diffusion of the pair of substitutional S and a vacancy on Rh sites along the Σ3 (111)[1-10] symmetric tilt grain boundary in CsCl-type RhAl
functional: RPBE
remark: not checked against measurements
energy of the defect at the boundary minus that of the same defect in bulk RhAl: -1.74 eV

organosilicate glass (SiCOH) with CH2 as a quarter of its bridges
functional: DD-PBE0 on r2SCAN+rVV10 cells
remark: the glass is a bond-switching model
calculated band gap including tail states: 8.67 eV